Q: What does r2SCAN+rVV10 give for BiPu2Te6Tl3 (C2/m)?
A: The net magnetic moment μ is 0.00 μ_B/atom.

Q: What does r2SCAN shifted to the HSE06 gap give for orthorhombic Dy2O5Ti?
A: The long-wavelength limit of the optical refractive index n_∞ is 1.97, the high-frequency dielectric constant is 3.90, the index of refraction at 589 nm is 2.01, the birefringence Δn at long wavelengths is 0.022, the birefringence value (Δn) at λ = 589 nm is 0.024 and the Abbe number (ν_d) is 39.